DFT results

Ru3Ir2Co (#164), -1.5% strain applied along the [0001] axis; PET-OMat-S (machine-learned potential); energy relative to the unstrained cell: 5.194 meV/atom; uniaxial stress, positive in tension: -8.245 GPa
corundum-type Ti2O3, under uniaxial strain of +1% in the [11-20] direction, other dimensions fixed; PET-OMat-S (machine-learned potential); energy relative to the unstrained cell: 0.953 meV/atom; uniaxial stress, positive in tension: 2.836 GPa
calcite (CaCO3), shear strain of +0.75% between the [1-100] and [0001] directions; MACE-MPA-0 (machine-learned potential); energy relative to the unstrained cell: 0.073 meV/atom; shear stress: 0.242 GPa
stannite-type Cu2HgGeS4, +0.75% strain applied along the [110] axis; PBEsol; energy relative to the unstrained cell: 0.263 meV/atom; uniaxial stress, positive in tension: 0.628 GPa